Simulation summary

HfCuGe (P63/mmc) by SOGGA -> formation energy -0.55 eV/atom